DFT results

Calculations on Ru2As3Bi in Pm with DFT-r2SCAN yield a highest zone-centre vibration of the computed cell of 303.4 cm⁻¹. With DFT-PBEsol, we obtain for FeO2 in P42nm (-0.8% uniaxial strain along [100]) a highest zone-centre vibration of the computed cell of 763.2 cm⁻¹, a largest spin moment on one atom of 1.368 μB, an energy relative to the unstrained cell of 0.146 meV/atom and a uniaxial stress, positive in tension of -0.666 GPa. With rVV10, we obtain for VTiBr6 in P-31m (fixed HfVBr6 cell) a highest zone-centre vibration of the computed cell of 278.4 cm⁻¹ and a largest spin moment on one atom of 2.216 μB. Calculations on GaCu4Zr in F-43m with DFT-PBEsol yield a highest zone-centre vibration of the computed cell of 343.8 cm⁻¹ and a Poisson's ratio (Hill average) of 0.427. Calculations on Si7Ge in P-43m with DFT-r2SCAN yield a highest zone-centre vibration of the computed cell of 506.6 cm⁻¹ and an energy of mixing from Ge and Si in the Fd-3m structure of 4.107 meV/atom. Calculations on GaInPSb in P2221 with DFT-PBEsol yield a highest zone-centre vibration of the computed cell of 296.4 cm⁻¹. Calculations on Pb3HgS4 in P-43m with DFT-PBEsol yield a highest zone-centre vibration of the computed cell of 251.4 cm⁻¹. With DFT-r2SCAN, we obtain for MgSb2 in I4122 a highest zone-centre vibration of the computed cell of 243.4 cm⁻¹. Calculations on MgIn2SnS4 in I-42m with DFT-PBEsol yield a highest zone-centre vibration of the computed cell of 365.6 cm⁻¹. With SevenNet-l3i5 (machine-learned potential), we obtain for NiFe2 in C2/m a highest zone-centre vibration of the computed cell of 257.4 cm⁻¹. With DFT-r2SCAN, we obtain for WMo2N6 in C222 a highest zone-centre vibration of the computed cell of 1166 cm⁻¹ and an energy of mixing from WN2 and MoN2 in the P6422 structure of 2.880 meV/atom. Calculations on Sn8SrBa3 in Pmn21 with DFT-PBEsol yield a highest zone-centre vibration of the computed cell of 181.9 cm⁻¹ and an energy of mixing from BaSn2 and SrSn2 in the Pnma structure of -4.126 meV/atom. Calculations on NiCs2F5 in P4/mmm (under uniaxial strain of -2.4% in the [001] direction) with PET-OMat-S (machine-learned potential) yield a highest zone-centre vibration of the computed cell of 540.9 cm⁻¹. With DFT-r2SCAN, we obtain for K2CsI3 in P-3m1 a highest zone-centre vibration of the computed cell of 124.2 cm⁻¹. Calculations on BeS in R-3m with rVV10 yield a highest zone-centre vibration of the computed cell of 656.8 cm⁻¹. Calculations on Sc3ZnIn2 in P4/mmm with PET-MAD-S 1.6 (machine-learned potential) yield a highest zone-centre vibration of the computed cell of 227.7 cm⁻¹. With DFT-r2SCAN, we obtain for CdHOF in Pmn21 a highest zone-centre vibration of the computed cell of 3548 cm⁻¹. Calculations on Sn3PbTe3Se in Amm2 with DFT-r2SCAN (remark: doubtful: the cells may differ in a second way, such as a distortion that only some of them made, so their differences needn't come from the stated change) yield a highest zone-centre vibration of the computed cell of 136.2 cm⁻¹. Calculations on BiPb4Au4Sb3 in P-43m with DFT-HSE06 yield a highest zone-centre vibration of the computed cell of 110.2 cm⁻¹ and an energy of mixing from AuPbSb and AuPbBi in the F-43m structure of -0.234 meV/atom. With DFT-r2SCAN, we obtain for SnCdCuAgSe2S2 in P1 a highest zone-centre vibration of the computed cell of 310.5 cm⁻¹ and an energy of mixing from AgCuCdSnSe4 and AgCuCdSnS4 in the I-4 structure of 1.477 meV/atom. With DFT-r2SCAN, we obtain for Hg2BeTeSe2 in Cmc21 a highest zone-centre vibration of the computed cell of 491.6 cm⁻¹ and an energy of mixing from BeHg2Te3 and BeHg2Se3 in the Cmc21 structure of 15.10 meV/atom. Calculations on NiPtZr4 in P4/mmm with MACE-MPA-0 (machine-learned potential) yield a highest zone-centre vibration of the computed cell of 219.7 cm⁻¹. With DFT-PBEsol, we obtain for GaAlMgO4 in Imma a highest zone-centre vibration of the computed cell of 707.3 cm⁻¹ and an energy of mixing from MgAl2O4 and MgGa2O4 in the Fd-3m structure of 6.809 meV/atom. With HSE06+D3(BJ), we obtain for K2ThI2Br4 in C2/m a highest zone-centre vibration of the computed cell of 179.9 cm⁻¹. With r2SCAN+rVV10, we obtain for WMoTe4 in Pmm2 a highest zone-centre vibration of the computed cell of 284.3 cm⁻¹ and an energy of mixing from MoTe2 and WTe2 in the P-6m2 structure of -1.359 meV/atom. With DFT-r2SCAN, we obtain for chalcopyrite Ga2AsP in I-42d a highest zone-centre vibration of the computed cell of 369.2 cm⁻¹. Calculations on Tl2LaAcSeS3 in Pm with DFT-HSE06 yield a highest zone-centre vibration of the computed cell of 238.8 cm⁻¹ and an energy of mixing from AcLaTl2Se4 and AcLaTl2S4 in the P2/m structure of -1.309 meV/atom. With PBE0+SOC, we obtain for Cs2BaSrBi2 in P-4m2 a highest zone-centre vibration of the computed cell of 121.7 cm⁻¹ and an energy of mixing from CsSrBi and CsBaBi in the P4/nmm structure of 6.190 meV/atom. Calculations on Th2N2BrCl in P4mm with DFT-r2SCAN yield a highest zone-centre vibration of the computed cell of 673.5 cm⁻¹ and an energy of mixing from ThNCl and ThNBr in the P4/nmm structure of 6.305 meV/atom. With DFT-r2SCAN, we obtain for Sn4PbS2Se3 in Imm2 a highest zone-centre vibration of the computed cell of 206.6 cm⁻¹. Calculations on AlAuV in Cmcm with MACE-MPA-0 (machine-learned potential) yield a highest zone-centre vibration of the computed cell of 263.5 cm⁻¹. With DFT-PBEsol, we obtain for Cd2MgSeTe2 in P3m1 a highest zone-centre vibration of the computed cell of 253.9 cm⁻¹.